Calculated properties

MgPd2Cu (No. 123) | DFT (r2SCAN) (remark: metallic, and in good metals electrons carry most of the heat) | Wiedemann–Franz estimate of κe at T = 300 K 180 W/(m K) | Pugh ratio (K/G) 2.98 | longitudinal sound velocity 4.72 km/s | speed of sound (transverse waves) 2.28 km/s | mean sound velocity vm 2.56 km/s | Debye temperature TD 315 K | glass limit of κ_lat 0.88 W/(m K)
YNi2In (No. 194) | DFT (r2SCAN) (remark: metallic, and in good metals electrons carry most of the heat) | Wiedemann–Franz estimate of κe at T = 300 K 32 W/(m K) | Pugh ratio (K/G) 2.51 | longitudinal sound velocity 4.40 km/s | speed of sound (transverse waves) 2.24 km/s | mean sound velocity vm 2.51 km/s | Debye temperature TD 288 K | glass limit of κ_lat 0.73 W/(m K)